Simulation summary

zb-ZnO:Na,In with Na on 8.33% and In on 8.33% of cation sites, stress-free, one quasi-random Zn40Na4In4O48 cell / HSE06 on r2SCAN+rVV10 geometries (remark: not checked against measurements) / highest occupied level relative to that of the wurtzite phase, aligned at the anions 0.04 eV / ΔEc relative to wurtzite (anion-aligned) -0.07 eV
α-Al2O3 in R-3c, Mg on Al's site next to Y on Al's site, charge 0, spin 1/2, about C1 symmetry / r2SCAN on HSE06 geometries / total aluminum spin population -0.02 electrons / total magnesium spin population 0.00 electrons / total oxygen spin population 1.00 electrons / total yttrium spin population 0.01 electrons
dimerized Si(100) (2×1) fully covered by OH/H pairs, one per dimer, with the OH groups in line along one side of the row, C atom (in a molecule with no bond to the surface; bonded to 2 H, O and C) of intact adsorbed SiMe3(OEt), coverage 0.85 per nm² / r2SCAN+rVV10 (remark: the surface is metastable, as it has a lower form) / length of the C–H bond 1.09 Å / length of the C–O bond 1.44 Å / C-C bond distance 1.51 Å / height h above the top non-H atom of the adsorbate-free slab 2.1 Å
m-HfO₂ (1̄11) slab in vacuum (P21/c, 6 cation layers), with 2 H2O taken up on each face, doped with 2 Al for Hf and 1 O vacancy per 44 Å² cell, dopants in the second cation layer / one-shot HSE06 on r2SCAN+rVV10 orbitals and geometries (remark: not checked against measurements; sensitive to the arrangement of H; the k-mesh can miss a band edge) / ionisation energy I for the face near the dopant sites 6.86 eV / ionization energy at the surface far from the dopants 7.25 eV / EA (surface nearest the dopants) 0.96 eV / electron affinity χ on the far side of the film 1.35 eV / theoretical band gap (counting any surface states) 5.90 eV
bare buckled-dimer Ge(100), p(2×2) cell, following sulfur adsorption to 9.4 × 10¹⁴ cm⁻², reaction H2S(g) → S(surface) + H2(g), 1.28 nm² cell / RPA@PBEsol//r2SCAN+rVV10 (remark: r2SCAN+rVV10 missed its lab check on metals; a rebuilt layer, which a real surface needn't reach) / ΔEr averaged over coverage from 0 to this value -0.81 eV
CH₃CHI(a) → CH₂CHI(a) + H(a) on the Pt(111) facet / harmonic transition-state theory on RPBE//rev-vdW-DF2 / log10 of the forward rate constant in s⁻¹ at 200 °C 2.5 / log10 of the forward rate constant in s⁻¹ at 300 °C 4.3 / log10 of the forward rate constant in s⁻¹ at 400 °C 5.5 / log10 of the reverse rate constant in s⁻¹ at 300 °C, per site at unit coverages 5.3
amorphous indium-zinc oxide (1:3 In:Zn), Zn atom (bonded to 4 O; 3.66 Å from the defect) at an O vacancy (charge +2; the missing O was bonded to 1 In and 3 Zn; nearest metals Zn at 2.3 Å, Zn at 2.3 Å, Zn at 2.5 Å, In at 2.5 Å and Zn at 3.1 Å) / HSE06 on r2SCAN geometries (remark: such values missed their lab check; a learned potential made the glass; includes a lasting rearrangement of the glass) / ⁶⁷Zn C_Q 22.7 MHz
the reaction CH3CCHC(CH2)O* → CH3CCHCCH2* + O* on Al/Cu-terminated θ-CuAl2(101) / optB88-vdW//rev-vdW-DF2 (remark: the same calculation in rev-vdW-DF2 missed its lab check) / activation energy (Ea) relative to the adsorbed reactant state 0.35 eV
cubic CoSi in P2₁3, Cl interstitial migration / RPBE + harmonic transition-state theory on rescaled r2SCAN geometries and vibrations (remark: not checked against measurements; the small cell strains the interstitial, raising its energy; the small cell strains the saddle, raising its energy; one saddle of the network is mostly a move of host atoms, with an assumed prefactor; an unconverged hop may be higher; a lower path may have been missed; most of the impurity would be trapped at vacancies, so a measured diffusivity would be lower) / log₁₀[D(100 °C)/(m² s⁻¹)] -15.0 / log₁₀[D(400 °C)/(m² s⁻¹)] -11.7 / log₁₀[D(800 °C)/(m² s⁻¹)] -10.1 / effective activation energy of diffusivity, −kB d(ln D)/d(1/T), at 400 °C 0.55 eV / log10 of the diffusion pre-exponential factor D0 (m²/s) at 400 °C -7.5
C in Fd-3m, Cd on C's site, charge +1, spin 3/2, about Td symmetry / DD-PBE0 on HSE06 geometries / total carbon spin population 2.69 electrons / total cadmium spin population 0.30 electrons
4H-SiC in P63mc, S on C's site next to Ti on Si's site, in its lowest form at each charge / DD-r2SCAN (remark: not checked against measurements) / (+2/+1) CTL above the VBM 2.04 eV / pressure derivative of the (+2/+1) level position above the valence-band maximum 9 meV/GPa / pressure derivative of the (+2/+1) level depth below the conduction-band minimum -6 meV/GPa
α-quartz SiO₂(101̄0) with 7.6 vicinal silanols per nm², etch step (*O)SiF3 + HF(g) → *OH + SiF4(g) (HF breaking the last Si-O back bond, with a neighbouring group of the surface as the proton's relay; once the site has reacted with 2 HF), 1.31 nm² cell / HSE06-D3(BJ)//r2SCAN+rVV10 with a ωB97M-V cluster correction (remark: not checked against measurements; a better way to the gas may need less; other bonds change too) / desorption energy E_des of the volatile product 0.33 eV
(CH₃)₂NNH₂(a) → N(CH₃)₂(a) + NH₂(a) on Mo(110) precovered with 2.9 × 10¹⁴ (CH₃)₃CN/cm², 1.75 nm² cell / RPBE//rev-vdW-DF2 (remark: the reactant is unbound in this method, so this means little) / activation energy (Ea) relative to the adsorbed reactant state 0.77 eV
monoclinic As₂Se₃ in C2/m, Ca_As center, on the 4i site with 6 Se neighbours at a mean 2.68 Å / r2SCAN+rVV10 / Bader charge on Ca for defect charge state q = -1 1.43 e
amorphous gallium-zinc oxide (5:1 Ga:Zn), O atom (neighbours Ga at 1.80 Å (which has 4 O), Ga at 1.81 Å (4 O); 3.35 Å from the defect) at an O vacancy (charge 0; the missing O was bonded to 3 Ga; nearest metals Ga at 1.5 Å, Ga at 1.7 Å, Ga at 2.4 Å, Ga at 3.1 Å and Ga at 3.4 Å), 1 eV broadening, energy scale calibrated to ZnO's measured peak / r2SCAN with a full core hole (remark: such values missed their lab check; a learned potential made the glass) / O K-edge onset energy (σ = 0.25 Mb) 531.90 eV / intensity-weighted mean energy of the O K-edge absorption (528–548 eV) 538.23 eV / oxygen K-edge absorption peak energy (1st of 4 peaks) 534.4 eV / energy position of oxygen K-edge XANES peak 2 of 4 536.1 eV / O K-edge XANES peak position (peak 3 of 4) 538.2 eV / photon energy of the 4th of 4 absorption maxima at the oxygen K edge 545.6 eV
gas-phase ligand-exchange reaction WH₃F₃ + BH₃ → WH₄F₂ + BH₂F / collision theory for hard spheres 5 Å across (remark: not checked against measurements; no saddle was found, and the real rate may be far lower) / upper-bound log₁₀[k∞(100 °C)/(cm³ molec⁻¹ s⁻¹)] -9.2 / upper-bound log₁₀[k∞(200 °C)/(cm³ molec⁻¹ s⁻¹)] -9.2 / upper-bound log₁₀[k∞(300 °C)/(cm³ molec⁻¹ s⁻¹)] -9.1 / upper-bound log₁₀[k∞(400 °C)/(cm³ molec⁻¹ s⁻¹)] -9.1
In–As bond cleavage in In(OH)₂(H₂O)-AsH₂ (a cluster model of InAs) by HBr in aqueous solution, 3 further explicit waters, etchant at 1 mol/L, its parts already together, a path on which the metal first binds the new group / PBE0-D3(BJ)/SMD//B3LYP-D4 (remark: this method missed its lab check; includes the metal's uptake of water; the metal may hold too few waters) / G(product complex) − G(separated reactants) at 25 °C -6.5 kJ/mol
monoclinic ZrO₂, Ir_Zr center, charge +2, spin 3/2, about C1 symmetry, nucleus: Zr with 7 O at 2.03 to 2.42 Å, 3.4 Å from the atom with the most spin / HSE06 (remark: not checked against measurements) / quadrupolar coupling constant of ⁹¹Zr -33.6 MHz / EFG asymmetry parameter η 0.55
Sn at the coincidence interface of Rh(111) with Si-terminated 3C-SiC(111), substituting on the most compressed Rh site, one solute atom per 0.75 nm², matched at 4:3 surface cells, rotated by 30°, SiC strained by 0.7% and 0.7% / r2SCAN (remark: not checked against measurements; an idealized interface, with no sites tried inside the SiC) / segregation energy ΔE_seg from a bulk Rh substitutional site (negative if bound) -0.02 eV
bare Ru(0001), gain peak (mostly the umbrella of CH3 bonded to C) in the infrared difference spectrum (after less before, reacting groups only, field normal to the surface, 20 cm-1 line width) of the step AlMe2(OiPr) → AlMe(OiPr)* + Me*, 1.0 nm² cell / r2SCAN+rVV10 (remark: not checked against measurements; the product may have lower forms) / IR intensity gained per cell (single-line equivalent at equal height) 7.1 km/mol
rhombohedral InGaZnO₄ (R3m) with I substituting for 6.25% of the O (3.1×10²¹ dopants per cm³), crystal with Ga and Zn in separate layers, periodic array of neutral dopants, site beside 1 Ga and 3 Zn, at the undoped r2SCAN lattice, no spin-orbit coupling / HSE06 on r2SCAN geometries (remark: not checked against measurements; the structure may be peculiar to so small a cell; its carriers are neither clearly free nor bound; the valence band edge is ill-defined) / theoretical Ē(I p, gap) − EV 0.15 eV / theoretical bottom of the I p level in the gap, above the valence band edge -0.30 eV / theoretical I p gap-level top, E − EV 0.38 eV / occupancy of the I p level in the band gap 100 % / I p gap level, fraction on I 35 %
α-phase Ga₂O₃ (R-3c) where Ce occupies 1.56% of the Ga sites, dopant density 6.5 × 10²⁰ cm⁻³, periodic array of neutral dopants, at the undoped r2SCAN lattice, no spin-orbit coupling / r2SCAN (remark: not checked against measurements; dopant states pin the Fermi level, so the carrier count is an estimate) / Fermi level relative to the conduction band minimum 0.386 eV
dissociation of adsorbed H₂ into 2 adsorbed H on Si-terminated TaSi₂(101̄2) precovered with Cl at 5.2 atoms/nm², 1.53 nm² cell / harmonic transition-state theory on rev-vdW-DF2 (remark: this method missed its lab check on clean surfaces' barriers) / log10 of the forward rate constant in s⁻¹ at 200 °C 8.0 / log10 of the forward rate constant in s⁻¹ at 300 °C 8.3 / log10 of the forward rate constant in s⁻¹ at 400 °C 8.5 / log10 of the reverse rate constant in s⁻¹ at 300 °C, per site at unit coverages 8.0 / common logarithm of the reaction probability per surface collision from the gas phase at 300 °C, layer blocking not included -3.2
baddeleyite-type HfO₂, Si_Hf–Liᵢ center, charge 0, spin 1/2, about C1 symmetry, nucleus: O with 1 Si at 1.64 Å and 2 Hf at 2.10 to 2.18 Å, 1.64 Å from the atom with the most spin / r2SCAN on HSE06 geometries (remark: this charge is never the stable one; in a test radical the isotropic part was over 25% off the all-electron value) / isotropic hyperfine parameter a for ¹⁷O -42.9 MHz / uniaxial hyperfine constant b of the oxygen-17 nucleus (A∥ = a + 2b) -9.54 MHz
Σ51 (117)[1-10] symmetric tilt grain boundary in fcc Cu, pulled along its normal at 0 K with the lateral lattice held, 48-site bicrystal 2.5 Å across at its narrowest with boundaries 12 Å apart, 450 eV cutoff, strain counted from the clean bicrystal's length / r2SCAN (remark: not fully relaxed) / largest interstitial hole radius at 24% strain, measured to the nearest atom centre 3.3 Å / largest lateral slip between neighbouring atoms at 24% strain 3.3 Å
amorphous indium-gallium oxide (2:1 In:Ga), In atom (bonded to 6 O at 2.10 to 2.56 Å), defect-free, quenched sample 3 / r2SCAN with semicore states (remark: such values missed their lab check, which had only other elements; a learned potential made the glass) / quadrupole coupling constant C_Q of ¹¹⁵In 100 MHz
clean NiSi(010) slab (Miller indices referred to the Pnma cell with b shortest), Hf atom (bonded to 4 I, and to 3 Si and 4 Ni of the surface) of intact adsorbed HfI4, coverage 0.89 per nm² / r2SCAN ΔSCF on r2SCAN+rVV10 geometries (remark: its lab check passed, but had no case like this; the thin slab distorts; the surface is metastable, as it has a lower form; partly dissociated, with a bond stretched by over 18%; its calibration, in a metal, may not carry over; at best metastable, as a reacted form is lower; less sure for a transition metal in a compound) / Hf 4f7/2 core-level binding energy relative to EF (calibrated against one experimental peak) 15.42 eV
In-Ga-Zn oxide (amorphous, 4:1:1 metal atomic ratio), Ga atom (bonded to 4 O; 3.91 Å from the defect) at interstitial H (charge -1; as H on metal; nearest metals Zn at 1.6 Å, In at 2.4 Å, Ga at 2.9 Å, In at 3.0 Å and In at 3.0 Å) / r2SCAN (remark: not checked against measurements; a learned potential made the glass; usually not the lowest form at this charge; without the cell's charged background, about 0.2 eV higher per unit of positive charge; with the core hole its sign may differ) / initial-state contribution to the Ga 1s binding energy shift from the average over Ga atoms in the defect-free film -0.34 eV / ΔEB(Ga 1s, initial state) with respect to the same site in the defect-free cell -0.27 eV
tetragonal W₅Si₃ in I4/mcm, Wᵢ center, in an open site, not as a dumbbell, lowest such form found / r2SCAN + dilute-defect thermodynamics with r2SCAN vibrations (remark: not checked against measurements) / lg cd at thermal equilibrium, 400 °C, stoichiometric material, cd per lattice site -41.9 / log10 of the equilibrium defect site fraction (per lattice site) at 400 °C, 0.2 at.% Si excess -44.2 / log10 of the equilibrium defect site fraction (per lattice site) at 400 °C, 0.2 at.% W excess -41.0
monoclinic Ga₂O₃, Li_Ga center, charge 0, spin 1, on the Ga site with 4 O at a mean 1.84 Å, about C1 symmetry, nucleus: Ga with 6 O at 1.92 to 2.08 Å, 4.41 Å from the atom with the most spin / PBEsol on HSE06 geometries (remark: the isotropic part lacks core polarization) / A_iso(⁶⁹Ga) -28.1 MHz / axial hyperfine coupling constant b of ⁶⁹Ga (with A∥ = a + 2b) 0.22 MHz
tetragonal MgZnSe₂ in P4̄m2, Sb_Zn center, an ordered alloy, with the pure elements as reservoirs / rev-vdW-DF2 with HSE06 band edges (remark: not checked against measurements) / defect formation energy at mid-gap 2.24 eV / defect charge state q (EF at midgap) 1 e
S* on Ta(110), 1.6 S atoms/nm², most stable site / r2SCAN+rVV10 on rescaled rev-vdW-DF2 geometries (remark: the same calculation in rev-vdW-DF2 missed its lab check on pure metals) / energy of adsorption per S atom from H₂S gas with release of H₂ gas (negative for an exothermic process) -3.68 eV